We ran r2SCAN meta-GGA on WPbBa₂O₆ (R-3, No. 148) and found that its highest hole effective mass in any crystal direction is 0.60 m0, its separation ΔE between the top valence band and the next lower band at the hole band edge is 1.62 eV, its minimum CB to CB+1 separation ΔE_min around the CBM is 0.32 eV, its smallest energy separation to the next band among states near the valence band maximum is 1.20 eV, its energy separation between the CBM and the opposite-spin conduction band edge is 0.00 eV and its abs(E_v↑ − E_v↓) is 0.00 eV.
We ran r²SCAN+rVV10 on CrRbSe₂ (R-3m, No. 166) and found that its highest hole effective mass in any crystal direction is 6.43 m0, its separation ΔE between the top valence band and the next lower band at the hole band edge is 0.00 eV, its minimum CB to CB+1 separation ΔE_min around the CBM is 0.76 eV and its smallest energy separation to the next band among states near the valence band maximum is 0.00 eV.
We ran r²SCAN+rVV10 on KAg3S2 (P-3m1) and found that its highest hole effective mass in any crystal direction is 1.01 m0, its separation ΔE between the top valence band and the next lower band at the hole band edge is 0.00 eV, its minimum CB to CB+1 separation ΔE_min around the CBM is 0.47 eV and its smallest energy separation to the next band among states near the valence band maximum is 0.00 eV.
We ran r2SCAN meta-GGA on LiMnSb (R-3m) (remark: or more) and found that its highest hole effective mass in any crystal direction is 50 m0.